DFT results

Q: What does SCAN give for As2 Cd1 Pb1 (Aem2) (remark: doubtful: it includes the strain energy of another functional's geometry)?
A: The formation energy is 0.00 eV per atom.

Q: What does PET-OMat-S (machine-learned potential) give for InAlN2 (P-6m2)?
A: The formation energy is -0.33 eV per atom.